HSE06+D3(BJ) gives LuSc3C2Cl4 [Pm] a hole mass (harmonic mean over directions) of 0.921 m_e, a shear modulus (Hill average) of 33.91 GPa, a Young's modulus (Hill average) of 84.24 GPa, a highest zone-centre vibration of the computed cell of 621.5 cm⁻¹, an energy of mixing from Lu2CCl2 and Sc2CCl2 in the R-3m structure of 8.852 meV/atom and a Poisson's ratio (Hill average) of 0.242.
PET-OMat-S (machine-learned potential) predicts that Pt<sub>5</sub>Cu [P4/mmm] has a volume of 15.0 Å³ per atom.